According to ωB97M-V/SMD//B3LYP-D4, the transition state of the first step of aqueous silicon–nitrogen bond cleavage by H$_3$PO$_4$ in the silicon nitride model compound Si(NH$_2$)(OH)$_2$–NH$_2$ (3 further explicit waters, etchant at 1 mol/L, associative path; at this point: Si-O forms) has a Si-N Wiberg bond order (bond to the leaving group) of 0.53, an intrinsic atomic orbital (IAO) charge on the Si center of 1.88 e, an intrinsic atomic orbital (IAO) charge of the departing nitrogen of -0.78 e and a Wiberg bond index (WBI) for the incipient Si–O bond of 0.10.

According to ωB97M-V/SMD//B3LYP-D4, the first transition state in the aqueous cleavage of the Si-N bond of Si(NHSiH3)2F-NHSiH3 (a cluster model of silicon nitride) by F⁻ (3 further explicit waters, etchant at 1 mol/L, associative path; at this point: Si-O forms and H transfer) has a Si-N Wiberg bond order (bond to the leaving group) of 0.77, an intrinsic atomic orbital (IAO) charge on the Si center of 1.81 e, an intrinsic atomic orbital (IAO) charge of the departing nitrogen of -1.19 e and a Wiberg bond index (WBI) for the incipient Si–O bond of 0.15.